First-principles data

According to harmonic transition-state theory on optB88-vdW//rev-vdW-DF2, the elementary step Si3H8* → SiH3SiH2* + SiH3* on the Si-terminated tetragonal MoSi2(112) slab bearing 1.8 C6H6 species per nm² (cell cross-section 1.65 nm^2) (remark: the same calculation in rev-vdW-DF2 missed its lab check on clean surfaces' barriers; only an estimate, as no saddle converged) has a log10 k_fwd (s⁻¹) at 200 °C of 1.9, a log10 k_fwd (s⁻¹) at 300 °C of 3.5, a log10 k_fwd (s⁻¹) at 400 °C of 4.7 and a log10(reaction probability per collision from the gas) at 300 °C, site blocking by the layer ignored of -5.7.

According to HSE, the Mn–Sc complex (Mn_Ga–Sc_Ga) in wurtzite GaN (charge +2, spin 1, about Cs symmetry, nucleus: Ga with 4 N at 1.92 to 2.08 Å, 3.19 Å from the atom with the most spin) (remark: the isotropic part lacks core polarization) has an isotropic hyperfine parameter a(⁶⁹Ga) of 23.5 MHz and a Ga-69 dipolar hyperfine constant A_dip (A∥ = A_iso + 2A_dip) of 1.75 MHz.

According to r²SCAN with half a core hole, an O atom (neighbours Ga at 1.86 Å (which has 4 O), Ga at 1.86 Å (4 O), In at 2.19 Å (5 O); 3.72 Å from the defect) at an O vacancy (charge 0; the missing O was bonded to 1 In and 2 Ga; nearest metals Ga at 1.6 Å, In at 1.7 Å, Ga at 1.9 Å, Ga at 3.0 Å and Ga at 3.4 Å) in amorphous oxide of In and Ga in the atomic ratio 1:2 (1 eV broadening applied, energy calibrant: measured ZnO peak) (remark: such values missed their lab check; a learned potential made the glass) has a position of the 5th of 5 absorption peaks at the O K edge of 545.7 eV.

At the GGA-PBEsol level, Ru at the Ir/TiN coincidence phase boundary with (111) planes facing each other and N-terminated TiN (Γ = 1/1.02 atoms/nm², 16:13 interface supercell, twisted by 13.9°, TiN lattice strained 0.8% and 0.8%) (remark: the same calculation in r2SCAN missed its lab check; an idealized interface, with no sites tried inside the TiN) shows a change in Griffith work of interfacial separation per solute atom (Rice-Wang, negative if embrittling), solute on the TiN fracture surface of 1.31 eV.

According to LAK on r²SCAN geometries, a Zn atom (bonded to 4 O at 1.92 to 2.06 Å) in amorphous In-Zn oxide (In:Zn = 1:2) (defect-free, quenched sample 5) (remark: such values missed their lab check; a learned potential made the glass) has a ⁶⁷Zn NQCC (C_Q) of 21.7 MHz.

At the HSE06 + transition-state theory with a kT/h prefactor level, AsGaIn≡As• near Al2O3 on As-terminated In0.5Ga0.5As(001) (1.3 Å into the In0.5Ga0.5As from interface 1, the upper As-terminated (001) face of In0.5Ga0.5As against Al2O3, total charge 0, reaction: among the atoms of As-H + HCl, a step that breaks As-H and As-H and forms H-H) (remark: one path at one site in one model; a more direct path may be much lower; not checked against measurements) shows a log10 k_f (k_f in s⁻¹, ZPE-corrected) at 125 °C of -9.6, a log10 k_f (k_f in s⁻¹, ZPE-corrected) at 400 °C of -0.2, a base-10 logarithm of the reverse rate constant (s⁻¹) including zero-point energy at 125 °C of 1.0 and a base-10 logarithm of the reverse rate constant (s⁻¹) including zero-point energy at 400 °C of 6.1.

According to ωB97M-V/SMD//B3LYP-D4, NH3-mediated hydrolytic Ge–Ge scission of Ge(GeH3)2(OH)-GeH3, a cluster model for germanium, in water (plus 3 explicit H2O, etchant conc. 1 M, proceeding associatively) (remark: this method missed its lab check) has an electronic complexation energy (reactant complex minus separated reactants) of -43.2 kJ mol⁻¹, an electronic energy of the first transition state (Ge–O bond formation with hydrogen transfer) with respect to the isolated reactants of -3.7 kJ mol⁻¹, an electronic energy of the first intermediate (adduct) relative to the separated reactants of -6.1 kJ mol⁻¹, a second-transition-state electronic energy ΔE measured from the isolated reactants (Ge–Ge bond scission) of 35.3 kJ mol⁻¹, an electronic energy of the post-cleavage intermediate Int2 (new ligand on the central atom) relative to the separated-reactant asymptote of 21.7 kJ mol⁻¹ and a third-step (H transfer) transition-state electronic energy relative to the reactants at infinite separation of 63.9 kJ mol⁻¹.

At the LAK on r²SCAN geometries level, a Ga atom (bonded to 4 O; 2.83 Å from the defect) at an O vacancy (charge +2; the missing O was bonded to 1 In, 1 Ga and 1 Zn; nearest metals Ga at 2.4 Å, In at 2.5 Å, Zn at 2.6 Å, Ga at 2.8 Å and Zn at 3.3 Å) in a-InGaZnO4 at a low density of 5.24 g/cm³ (remark: such values missed their lab check; a learned potential made the glass) shows a ⁷¹Ga NMR quadrupolar coupling parameter C_Q of -13.1 MHz.